DFT results

* FeSi in #221, Sn at the Fe position (Sn(Fe)), 25% Sn-doped: PBEsol density of states N(E) averaged over approximately E_F ± 0.4 eV 0.677 states/eV per atom
* Ni4Al in Imma, (001) surface, 11.9 Å film: r2SCAN γ_surf 2.28 J/m^2
* K2O2Zn in #72, Ba at the K position (Ba(K)), site fraction 1/12: HSE06 calculated largest E_g near the Fermi energy 3.181 eV, calculated energy separation between the highest filled and lowest empty states 0.000 eV
* TaNb2W4Mo in Pmmm, Zr substituting for Nb, 1 in 8: HSE06 density of states N(E) averaged over approximately E_F ± 0.4 eV 0.484 states/eV per atom